## TlBa2LaHf4O12 (space group Pm)
G0W0 with the Bethe-Salpeter equation (from r2SCAN) results
energy of the lowest direct exciton by G0W0 and the Bethe-Salpeter equation: 4.86 eV
theoretical binding energy of the exciton that the optical gap counts: 0.40 eV

## rhombohedral CsK₃SeS (space group R3̄m)
G0W0 with the Bethe-Salpeter equation (from r2SCAN) results
energy of the lowest direct exciton by G0W0 and the Bethe-Salpeter equation: 3.38 eV
theoretical binding energy of the exciton that the optical gap counts: 0.56 eV

## triclinic AlSi₂B₄O₅N₄(OH) (space group P1)
G0W0 with the Bethe-Salpeter equation (from r2SCAN) results
energy of the lowest direct exciton by G0W0 and the Bethe-Salpeter equation: 5.81 eV
theoretical binding energy of the exciton that the optical gap counts: 1.18 eV

## orthorhombic AgHgVO₄ (space group Imma)
G0W0 with the Bethe-Salpeter equation (from r2SCAN) results
energy of the lowest direct exciton by G0W0 and the Bethe-Salpeter equation: 2.30 eV

## chalcopyrite zinc germanium phosphide
G0W0 with the Wannier-Mott model (from r2SCAN) results
remark: with the binding by the Wannier-Mott model
energy of the lowest direct exciton by G0W0 and the Bethe-Salpeter equation: 2.08 eV

## BiRhO3 (space group Cmcm)
G0W0 with the Wannier-Mott model (from r2SCAN) results
remark: with the binding by the Wannier-Mott model
energy of the lowest direct exciton by G0W0 and the Bethe-Salpeter equation: 1.83 eV

## orthorhombic Ca₃PbS₄ (space group Cmmm)
G0W0 with the Wannier-Mott model (from r2SCAN) results
remark: with the binding by the Wannier-Mott model
energy of the lowest direct exciton by G0W0 and the Bethe-Salpeter equation: 3.82 eV

## orthorhombic LiYH₄ (space group Pban)
G0W0 with the Bethe-Salpeter equation (from r2SCAN) results
energy of the lowest direct exciton by G0W0 and the Bethe-Salpeter equation: 4.11 eV
theoretical binding energy of the exciton that the optical gap counts: 0.57 eV

## triclinic TlTc₂O₈ (space group P1̄)
G0W0 with the Bethe-Salpeter equation (from r2SCAN) results
energy of the lowest direct exciton by G0W0 and the Bethe-Salpeter equation: 3.04 eV
theoretical binding energy of the exciton that the optical gap counts: 0.94 eV

## LiSi2P3 (space group Cmc21)
G0W0 with the Wannier-Mott model (from r2SCAN) results
remark: with the binding by the Wannier-Mott model
energy of the lowest direct exciton by G0W0 and the Bethe-Salpeter equation: 2.52 eV

## cubic SnV₂O₇ (space group Pa3̄)
G0W0 with the Bethe-Salpeter equation (from r2SCAN) results
energy of the lowest direct exciton by G0W0 and the Bethe-Salpeter equation: 3.55 eV

## BaLaHOF2 (space group P4/nmm)
G0W0 with the Bethe-Salpeter equation (from r2SCAN) results
energy of the lowest direct exciton by G0W0 and the Bethe-Salpeter equation: 4.32 eV
theoretical binding energy of the exciton that the optical gap counts: 0.78 eV